{"formula": "molybdenum phosphide (MoP)", "sg": "No. 187", "case": "Y impurity, rich limits set by the pure elements or spontaneous vacancies, ignoring other compounds", "xc": "optB86b-vdW on r2SCAN geometries", "remark": "the same calculation in r2SCAN missed its lab check; this route is in doubt", "activation energy for Mo-vacancy-mediated diffusion at equilibrium under Mo-rich conditions, referenced to the most stable site [eV]": 5.99, "activation energy for Mo-vacancy-mediated diffusion at equilibrium under P-rich conditions, referenced to the most stable site [eV]": 4.62}
{"formula": "Mo2C", "sg": "Pbcn", "case": "dissolved Ge, rich limits set by the pure elements or spontaneous vacancies, ignoring other compounds", "xc": "r²SCAN", "remark": "this method missed its lab check", "activation energy for Mo-vacancy-mediated diffusion at equilibrium under Mo-rich conditions, referenced to the most stable site [eV]": 4.81, "activation energy for Mo-vacancy-mediated diffusion at equilibrium under C-rich conditions, referenced to the most stable site [eV]": 4.56}
{"formula": "MoC", "sg": "P-6m2", "case": "dissolved Ag, rich limits set by the pure elements or spontaneous vacancies, ignoring other compounds", "xc": "PBEsol on r2SCAN geometries", "remark": "the same calculation in r2SCAN missed its lab check", "activation energy for Mo-vacancy-mediated diffusion at equilibrium under Mo-rich conditions, referenced to the most stable site [eV]": 8.81, "activation energy for Mo-vacancy-mediated diffusion at equilibrium under C-rich conditions, referenced to the most stable site [eV]": 8.36}